First-principles data

| compound | system | method | result |
|---|---|---|---|
| [Cu(C6H15NO3)(H2O)]⁺(aq) | roughly tetrahedral, singlet, ligand bound by 2 alcohol OH and 1 amine N, protonated at alcohol O and coordinated alcohol O ×2; ligand, in any protonation state: triethanolamine | ωB97M-V/SMD//B3LYP-D4 with no outer waters | ε_HOMO -8.112 eV; lowest virtual orbital energy ε_L (possibly a diffuse state) 0.665 eV; ΔG_solv (implicit solvent) -239.4 kJ/mol; dipole moment about the center of mass 2.92 D |
| aqueous [Sr(NH3)(H2O)8]²⁺ | tricapped trigonal prismatic, singlet | ωB97M-V/SMD//B3LYP-D4 with no outer waters | ε_HOMO -10.934 eV; lowest virtual orbital energy ε_L (possibly a diffuse state) 0.258 eV; ΔG_solv (implicit solvent) -794.2 kJ/mol; dipole moment about the center of mass 3.07 D |
| aqueous [Ce(C2O4)(H2O)6]²⁺ | square antiprismatic, singlet, ligand bound by 2 carboxyl O; ligand, in any protonation state: oxalate | ωB97M-V/SMD//B3LYP-D4 with no outer waters | ε_HOMO -10.382 eV; lowest virtual orbital energy ε_L (possibly a diffuse state) -2.816 eV; ΔG_solv (implicit solvent) -1177.1 kJ/mol; dipole moment about the center of mass 31.68 D |
| aqueous-phase [Ga(C7H6N2)(H2O)5]3+ | octahedral, singlet, ligand bound by 1 ring N, protonated at ring N; ligand, in any protonation state: benzimidazole | ωB97M-V/SMD//B3LYP-D4 with no outer waters | ε_HOMO -9.303 eV; lowest virtual orbital energy ε_L (possibly a diffuse state) 0.178 eV; ΔG_solv (implicit solvent) -1780.5 kJ/mol; dipole moment about the center of mass 20.06 D |
| dication [Al(NCS)(H2O)5]²⁺ in water | octahedral, singlet, ligand bound by 1 N; ligand, in any protonation state: thiocyanate | ωB97M-V/SMD//B3LYP-D4 with no outer waters | ε_HOMO -9.103 eV; lowest virtual orbital energy ε_L (possibly a diffuse state) 0.246 eV; ΔG_solv (implicit solvent) -1057.1 kJ/mol; dipole moment about the center of mass 26.69 D |
| aqueous [Y(HO2)2(H2O)5]⁺ | distorted tricapped trigonal prismatic, singlet, ligand bound by 2 O and 2 OH, protonated at coordinated O ×2; ligand, in any protonation state: peroxide | ωB97M-V/SMD//B3LYP-D4 with no outer waters | ε_HOMO -9.562 eV; lowest virtual orbital energy ε_L (possibly a diffuse state) 0.469 eV; ΔG_solv (implicit solvent) -416.9 kJ/mol; dipole moment about the center of mass 10.80 D |
| [YF5(H2O)]2- in aqueous media | octahedral, singlet | ωB97M-V/SMD//B3LYP-D4 with no outer waters | ε_HOMO -11.167 eV; lowest virtual orbital energy ε_L (possibly a diffuse state) 0.772 eV; ΔG_solv (implicit solvent) -904.3 kJ/mol; dipole moment about the center of mass 8.81 D |
| aqueous [Co(C2O4)(H2O)4] | octahedral, quartet, ligand bound by 2 carboxyl O; ligand, in any protonation state: oxalate | ωB97M-V/SMD//B3LYP-D4 with no outer waters | ε_HOMO -9.440 eV; lowest virtual orbital energy ε_L (possibly a diffuse state) 0.526 eV; ΔG_solv (implicit solvent) -352.4 kJ/mol; electric dipole moment 27.79 D |